First-principles data

When GaAu3Mg2 in #164 is calculated with DFT (r2SCAN) (remark: 59% if the elements aren't told apart), the share of the equilibrium shape on its main form of face is 39 %.

We ran DFT (r2SCAN) on Al4GaCu7 in #2 (remark: 31% if the elements aren't told apart) and found that its share of the equilibrium shape on its main form of face is 24 %.

When Hf3TaRu4 in P4/mmm is calculated with DFT (r2SCAN) (remark: 62% if the elements aren't told apart), the share of the equilibrium shape on its main form of face is 41.1 %.

When InTb4Se3 in #139 is calculated with r2SCAN+rVV10 (remark: 89% if the elements aren't told apart), the share of the equilibrium shape on its main form of face is 60 %.

We ran r2SCAN+rVV10 on BiLa2Te in #141 (remark: 96% if the elements aren't told apart) and found that its share of the equilibrium shape on its main form of face is 63 %.

We ran DFT (r2SCAN) on Mo4Ta3Ti2 in #139 (remark: 59% if the elements aren't told apart) and found that its share of the equilibrium shape on its main form of face is 37.4 %.

When Be2ZnSe3 in #9 is calculated with r2SCAN+rVV10, the share of the equilibrium shape on its main form of face is 33 % and the sphericity of the equilibrium shape is 0.905.

When RuMo5Nb6 in #71 is calculated with DFT (r2SCAN) (remark: 59% if the elements aren't told apart), the share of the equilibrium shape on its main form of face is 36 %.

When CuRh2Mg3 in #164 is calculated with r2SCAN+rVV10 (remark: 57% if the elements aren't told apart), the share of the equilibrium shape on its main form of face is 31 %.

When TaTi5N6 in #12 is calculated with r2SCAN+rVV10 (remark: 100% if the elements aren't told apart), the share of the equilibrium shape on its main form of face is 67 %.

When LiPdAg3 in C2/c is calculated with r2SCAN+rVV10 (remark: 46% if the elements aren't told apart), the share of the equilibrium shape on its main form of face is 23 %.

When ZrScN2 in #123 is calculated with DFT (r2SCAN) (remark: 100% if the elements aren't told apart), the share of the equilibrium shape on its main form of face is 68 %.

We ran DFT (r2SCAN) on Fe6CoGa in P4/mmm (remark: 37% if the elements aren't told apart) and found that its share of the equilibrium shape on its main form of face is 21 %.

We ran DFT (r2SCAN) on Eu4SrO5 in #87 (remark: 100% if the elements aren't told apart) and found that its share of the equilibrium shape on its main form of face is 67 %.

When HfSc4N5 in #71 is calculated with DFT (PBEsol) (remark: 100% if the elements aren't told apart), the share of the equilibrium shape on its main form of face is 67 %.

We ran r2SCAN+rVV10 on Zn3TeSe2 in #9 and found that its share of the equilibrium shape on its main form of face is 32 % and its sphericity of the equilibrium shape is 0.90.